DFT results

1. amorphous ternary oxide containing gallium and zinc in a mole ratio of 5 to 1, Ga atom (with a share of the trapped electrons; neighbours O at 1.90, 1.95 and 1.96 Å; nearest metal Ga at 2.57 Å; 1.74 Å from the defect) at an O vacancy holding one H (charge -1; as H on metal; the missing O was bonded to 3 Ga; nearest metals Ga at 1.6 Å, Ga at 1.7 Å, Ga at 2.2 Å, Ga at 3.2 Å and Ga at 3.3 Å): r²SCAN (remark: such values missed their lab check; a learned potential made the glass; metals trap two of the electrons) ⁷¹Ga quadrupole coupling constant (C_Q) -20.5 MHz, electric field gradient asymmetry parameter 0.33
2. SiGe (F-43m) with V on 1.56% of the Si sites (3.7×10²⁰ cm⁻³), ordered alloy, periodic array of neutral dopants, at the undoped r2SCAN lattice, no spin-orbit coupling: LAK on r2SCAN geometries (remark: not checked against measurements) VBM shift upon doping, with host-core alignment -0.012 eV, spectral weight retained by the valence band edge 92 %, vanadium character of the valence band edge 6.8 %, valence-band-edge spin splitting ΔE$_{v}$ (minority − majority) 0.074 eV, CBM shift upon doping, with host-core alignment 0.023 eV, spectral weight retained by the conduction band edge 90 %
3. attack by H$_{2}$O$_{2}$, with retention of its O–O bond, that ruptures the Hf–O bond of a Hf(OH)F$_{2}$-OHf(OH)$_{3}$ cluster representing HfO$_{2}$ in aqueous medium, 3 additional explicit waters, etchant concentration 1 mol L⁻¹, via initial coordination of the entering ligand to the metal, not the lowest route located: LC-ωPBE-D3(BJ)/SMD//B3LYP-D4 (remark: this method missed its lab check; the metal has fewer neighbors than in many solids, so may react far more easily than its film; the metal may hold too few waters; ωB97M-V's barriers on metals are below measured ones; forms with a further bridge, which can be much lower, were left out) overall free-energy barrier ΔG‡ (25 °C, largest climb from the reactants or any earlier minimum) 68.2 kJ mol⁻¹
4. H$_{2}$ adsorbed on the N(CH$_{3}$)$_{2}$-precovered (4.3 nm⁻²), Al/Ni-terminated NiAl(110) surface, 0.94 nm² of surface per periodic cell: rev-vdW-DF2 (remark: this method missed its lab check on clean surfaces) E$_{ad}$ (negative = bound) -0.06 eV, change in adsorption energy relative to the clean surface (positive = weaker binding) -0.02 eV
5. OH-covered bixbyite Y$_{2}$O$_{3}$(111), bridging OH site density 3.1 per nm², reaction O-H* + WF6 → O-WF5* + HF (first ligand exchange), cell cross-section 1.94 nm² parallel to the surface: rev-vdW-DF2//r2SCAN+rVV10 (remark: r2SCAN+rVV10 missed its lab check on barriers; a higher saddle may lie on the way; other bonds change too) relative energy of the transition state (zero = separated reactants) -1.25 eV, reverse barrier from the adsorbed products 1.54 eV
6. α-cristobalite SiO$_{2}$ cut along the (101) plane and hydroxylated to 4.9 Q³ Si–OH groups per nm², etch step (*O)3Si(SH) + HF(g) + H2O(g) → (*O)3SiF + H2O(g) + H2S(g) (HF replacing SH, with H2O as the proton's relay), computational cell spanning 1.63 nm² in the surface plane: r2SCAN+rVV10 (remark: this method missed its lab check on barriers) activation barrier relative to the adsorbed reactants 1.22 eV
7. substitutional H on an O site in amorphous indium tin oxide (In/Sn = 1/1): HISS (remark: a learned potential made the glass; not checked against measurements) σ over sites of the lowest single-hop barrier for metal-bonded H to hydroxyl, charge +1 0.23 eV
8. a-InGaZnO (In:Ga:Zn = 3:1:2), Zn atom (bonded to 4 O; 3.67 Å from the defect) at an O vacancy with one H 4.4 Å away (charge -1; as H on metal; the missing O was bonded to 3 In; the metals nearest to the vacant site are In at 1.5 Å, In at 2.2 Å, Ga at 2.5 Å, In at 2.7 Å and In at 3.5 Å): HSE06 on r2SCAN geometries (remark: such values missed their lab check; a learned potential made the glass; it may ionize in a larger cell; metals trap two of the electrons, and in HSE06 such forms are almost never as stable as charge +1; includes a lasting rearrangement of the glass) ⁶⁷Zn quadrupole coupling constant (C_Q) -12.8 MHz